First-principles data

With hybrid DFT (HSE06), we obtain for a C interstitial defect in non-crystalline O-La-Si (18.2 at.% La and 18.2 at.% Si, balance O) (remark: this method failed its lab check; a learned potential made the glass) a standard deviation of the (+4/+3) charge transition level above the VBM across sites of 1.08 eV, a standard deviation of the (+3/+2) charge transition level above the VBM across sites of 0.87 eV, a standard deviation of the (+2/+1) charge transition level above the VBM across sites of 0.68 eV, a standard deviation of the (0/-1) charge transition level above the VBM across sites of 0.41 eV, a standard deviation of the (-1/-2) charge transition level above the VBM across sites of 0.89 eV and a standard deviation of the (-2/-3) charge transition level above the VBM across sites of 0.63 eV.